Calculated properties

| Compound | Case | Theory | Remark | N 1s core-electron binding energy (CEBE) from the adsorbate-free substrate's vacuum level on a scale anchored to one measured line [eV] | XPS chemical shift of N 1s from the substrate component [eV] | N 1s initial-state shift vs. the substrate line [eV] | Final-state contribution to the N 1s core-level shift relative to the substrate peak [eV] |
|---|---|---|---|---|---|---|---|
| β-Si3N4(0001) with 6.0 NH2 and 6.0 NH per nm² | surface N atom (bonded to 2 H and Si, and to Ga of the adsorbate; donating an H bond to N; level with the adsorbate-free surface's top heavy atom) beside the adsorbed product of the step N-GaMe2* + NH3 → N-GaMe(NH2)* + CH4 (earlier: GaMe3 binds at N-H and loses Me as CH4), coverage 0.67 per nm² | r²SCAN ΔSCF on r²SCAN+rVV10 geometries | its lab check passed, but had no case like this; the product may have lower forms | 403.05 | 2.63 | 1.93 | 0.70 |